SnAgCsCl6 (P312, no. 149) by MACE-MPA-0 (machine-learned potential) → bulk modulus 10 GPa
WNb2Si2 (P4/mbm, no. 127) by SevenNet-0 (machine-learned potential) → bulk modulus 185 GPa
TiNbVSn (F-43m) by SevenNet-l3i5 (machine-learned potential) → bulk modulus 139 GPa
BiPd2 (Cmc21, no. 36) by DFT (PBEsol) → bulk modulus 128 GPa